Crystal  Space group  System  Method  Remark  Result
hexagonal ThRhAl  P$\bar{6}$2m, hexagonal  (10$\bar{1}$0) slab, 12.3 Å slab  r2SCAN+SOC  -  vacuum work function 2.86 eV
tetragonal NaAlGe  P4/nmm, tetragonal  (100) slab, 8.3 Å slab  DFT-PBE  doubtful: it includes the strain energy of another functional's geometry  surface energy σ 0.55 J/m^2